Simulation summary

formula  space group  system  functional  near-Fermi-level density of states (DOS, window half-width ≈ 0.4 eV) [states/eV per atom]
trigonal CuZnS2  P3m1, #156  under +2% of biaxial strain in the (0001) plane  DFT (PBE)  0.512